{"formula": "Ru monomer on Ta(110) with a quarter of the first-layer atoms replaced by Bi", "xc": "r2SCAN+rVV10", "remark": "a lower site may have been missed; probably depends on the cell's size; the added element's arrangement is assumed", "nearest-neighbour distance to Ta at the saddle point for the most facile hop [Å]": 2.28, "saddle-point height over the outermost atom of the clean surface, lowest-energy hopping path [Å]": 0.98, "Bader charge at the transition state of the lowest-barrier hop [e]": -0.76, "magnitude of the Hirshfeld atomic spin population N↑ − N↓ of the adatom at the easiest hop's saddle point [μB]": 0.00}